[PBEsol on r2SCAN geometries] tantalum nitride Ta5N6 in P63/mcm, interstitial vanadium diffusion (remark: not checked against measurements; a lower path may be missing; may be a little too low, as the path may rely on the cell's periodic images): migration energy in the (001) plane = 4.08 eV, upper bound on the 3D migration barrier = 6.63 eV, formation energy of the highest transition state for V migration, referenced to bulk V = 5.07 eV
[DFT (r2SCAN)] diffusion of the interstitial C along the coincidence interface of tetragonal MoSi2(110) with Ta-terminated WC-type TaN(0001), 4:9 heterointerface supercell, azimuthal angle 0.1°, misfit strain of 2.8% and 2.5% accommodated in TaN (remark: this method missed its lab check; an idealized interface): migration energy barrier in the [-111] direction = 2.01 eV, Em (in-plane, ⊥ [-111]) = 2.18 eV, lowest-direction migration energy relative to bulk = 1.49 eV, migration barrier in the easiest direction minus the bulk's, plus the segregation energy = -2.62 eV
[RPBE on r2SCAN geometries] cobalt silicide CoSi2 in Fm-3m, Y diffusion via vacancies, Co-site substitutional–vacancy pair, vacancy also on the Co site (remark: not checked against measurements; activation energies built on it missed their lab check): activation energy for migration in three dimensions = 2.49 eV, highest saddle-point energy for solute jumps, relative to the most stable solute–vacancy pair = 2.59 eV
[hybrid DFT (HSE06)] theta-Al2O3 in C2/m, C_i migration, path: the lowest for long-range travel along one line, charge -2 (remark: not checked against measurements): E_mig = 1.47 eV, activation volume for migration (positive when the barrier increases with pressure) = -4.0 Å³, ∂Em/∂ε_biax in the (001) plane, tensile strain positive = 129 meV/%, strain derivative of the migration barrier for uniaxial stress along [100] (tensile strain positive) = 118 meV/%
[PBEsol on r2SCAN geometries] TaB2 in P6/mmm, Bi migration by the vacancy mechanism, on Ta's site, paired with a vacancy of Ta (remark: not checked against measurements; activation energies built on it missed their lab check): migration energy in the (001) plane = 6.16 eV, upper bound on the 3D migration barrier = 7.90 eV, highest saddle-point energy for solute jumps, relative to the most stable solute–vacancy pair = 2.35 eV
[RPBE on r2SCAN geometries] niobium nitride NbN in P-6m2, Sb diffusion via vacancies, N-site substitutional–vacancy pair, vacancy also on the N site (remark: not checked against measurements; a structure wasn't relaxed in its final electronic state; activation energies built on it missed their lab check): migration energy in the (001) plane = 3.81 eV, upper bound on the 3D migration barrier = 4.64 eV, highest saddle-point energy for solute jumps, relative to the most stable solute–vacancy pair = 3.81 eV
[RPBE on r2SCAN geometries] Ti2CN in I41/amd, V migration by the vacancy mechanism, an ordered alloy, on Ti's site, paired with a vacancy of Ti (remark: not checked against measurements; activation energies built on it missed their lab check): activation energy for migration in three dimensions = 3.97 eV, highest saddle-point energy for solute jumps, relative to the most stable solute–vacancy pair = 3.97 eV
[PBEsol on r2SCAN geometries] zirconium boride ZrB2 in P6/mmm, Cr_i migration (remark: not checked against measurements): activation energy for migration in three dimensions = 0.88 eV, energy of the true interstitial relative to the lowest-energy configuration, in which it occupies a host site = 0.04 eV, activation energy for migration as a true interstitial, with no stop on a host atom's site = 0.83 eV
[RPBE] diffusion of the interstitial O along the coincidence interface of Al-terminated θ-CuAl2(001) with TiN(001), matched at 1:4 surface cells, rotated by 0°, TiN strained by 0.3% and 0.3% (remark: the same calculation in r2SCAN missed its lab check; an idealized interface): migration energy barrier in the [010] direction = 1.84 eV, migration energy barrier in the [-100] direction = 1.84 eV, lowest-direction migration energy relative to bulk = 0.77 eV, migration barrier in the easiest direction minus the bulk's, plus the segregation energy = 0.51 eV
[PBEsol on r2SCAN geometries] ruthenium silicide RuSi in Pm-3m, Ta diffusion via vacancies, Ru-site substitutional–vacancy pair, vacancy also on the Ru site (remark: not checked against measurements; an upper bound; activation energies built on it missed their lab check): activation energy for migration in three dimensions = 3.35 eV, highest saddle-point energy for solute jumps, relative to the most stable solute–vacancy pair = 2.52 eV
[DFT (r2SCAN)] alpha-quartz GeO2, Zr_i migration, path: the lowest for long-range travel along one line, charge +4 (remark: not checked against measurements): E_mig = 0.92 eV
[DFT (PBEsol)] diffusion of the interstitial C along the coincidence interface of tetragonal MoSi2(110) with Ti-terminated TiN(111), 4:9 heterointerface supercell, azimuthal angle 0.1°, misfit strain of 0.9% and 0.6% accommodated in TiN (remark: the same calculation in r2SCAN missed its lab check; an idealized interface): migration energy barrier in the [-111] direction = 2.09 eV, Em (in-plane, ⊥ [-111]) = 2.09 eV, lowest-direction migration energy relative to bulk = 1.69 eV, migration barrier in the easiest direction minus the bulk's, plus the segregation energy = -1.77 eV
[PBEsol on r2SCAN geometries] Au in Fm-3m, Cr diffusion via vacancies, Au-site substitutional–vacancy pair, vacancy also on the Au site (remark: not checked against measurements): activation energy for migration in three dimensions = 1.02 eV, highest saddle-point energy for solute jumps, relative to the most stable solute–vacancy pair = 1.02 eV, vacancy–solute binding energy, positive for attraction = 0.01 eV
[RPBE on r2SCAN geometries] zirconium silicide ZrSi2 in Cmcm, Ga_i migration, c < a < b setting (remark: not checked against measurements): diffusion barrier along [100] = 0.91 eV, migration energy in the (010) plane = 0.92 eV, upper bound on the 3D migration barrier = 3.42 eV, formation energy of the highest transition state for Ga migration, referenced to bulk Ga = 3.76 eV
[DFT (r2SCAN)] rhodium silicide RhSi in Pnma, Ge diffusion via vacancies, replacing silicon, paired with a silicon vacancy, b the shortest and c the longest axis (remark: not checked against measurements; activation energies built on it missed their lab check): diffusion barrier along [010] = 1.08 eV, upper bound on the 3D migration barrier = 2.03 eV, highest saddle-point energy for solute jumps, relative to the most stable solute–vacancy pair = 1.08 eV
[optB86b-vdW on r2SCAN geometries] molybdenum phosphide MoP in P-6m2, Ag diffusion via vacancies, Mo-site substitutional–vacancy pair, vacancy also on the Mo site (remark: not checked against measurements; a structure wasn't relaxed in its final electronic state; activation energies built on it missed their lab check): migration energy in the (001) plane = 3.92 eV, upper bound on the 3D migration barrier = 5.47 eV, highest saddle-point energy for solute jumps, relative to the most stable solute–vacancy pair = 0.60 eV
[DFT (PBEsol)] 3C-GaP, Sn_i migration, path: the lowest for long-range travel, charge +2 (remark: not checked against measurements): E_mig = 1.14 eV
[optB86b-vdW on r2SCAN geometries] niobium nitride Nb4N3 in I4/mmm, Zn diffusion via vacancies, Nb-site substitutional–vacancy pair, vacancy also on the Nb site (remark: not checked against measurements; activation energies built on it missed their lab check): migration energy in the (001) plane = 3.43 eV, upper bound on the 3D migration barrier = 4.18 eV, highest saddle-point energy for solute jumps, relative to the most stable solute–vacancy pair = 1.29 eV
[PBEsol on r2SCAN geometries] tantalum carbide TaC in Fm-3m, Na diffusion via vacancies, Ta-site substitutional–vacancy pair, vacancy also on the Ta site (remark: not checked against measurements; activation energies built on it missed their lab check): activation energy for migration in three dimensions = 5.51 eV, highest saddle-point energy for solute jumps, relative to the most stable solute–vacancy pair = 3.21 eV
[DFT (PBEsol)] diffusion of the pair of substitutional Ti and a vacancy on Al sites along the (211) twin boundary in θ-CuAl2 (remark: not checked against measurements; a lower path may exist): migration energy barrier in the [01-1] direction = 1.29 eV, Em (in-plane, ⊥ [01-1]) = 1.29 eV, lowest-direction migration energy relative to bulk = -0.10 eV, migration barrier in the easiest direction minus the bulk's, plus the segregation energy = -0.41 eV
[DFT (r2SCAN)] diffusion of the pair of substitutional Al and a vacancy on Ti sites along the Σ5 (001) twist grain boundary in rock-salt TiN (remark: not checked against measurements): migration energy barrier in the [310] direction = 2.17 eV, migration energy barrier in the [-130] direction = 2.17 eV, lowest-direction migration energy relative to bulk = -1.64 eV, migration barrier in the easiest direction minus the bulk's, plus the segregation energy = -2.82 eV
[DFT (r2SCAN)] hafnium nitride HfN in Fm-3m, Ir diffusion via vacancies, Hf-site substitutional–vacancy pair, vacancy also on the Hf site (remark: not checked against measurements; activation energies built on it missed their lab check): activation energy for migration in three dimensions = 2.83 eV, highest saddle-point energy for solute jumps, relative to the most stable solute–vacancy pair = 0.68 eV
[hybrid DFT (HSE06)] MgO in Fm-3m, Ni migration by the interstitial mechanism, path: the lowest for long-range travel, charge +2 (remark: not checked against measurements): E_mig = 0.29 eV
[PBEsol on r2SCAN geometries] titanium tantalum nitride TiTaN2 in I41/amd, Sn diffusion via vacancies, atomically ordered alloy, impurity substituting for nitrogen and paired with a vacant nitrogen site (remark: not checked against measurements; activation energies built on it missed their lab check): diffusion barrier along [010] = 2.47 eV, upper bound on the 3D migration barrier = 2.56 eV, highest saddle-point energy for solute jumps, relative to the most stable solute–vacancy pair = 1.29 eV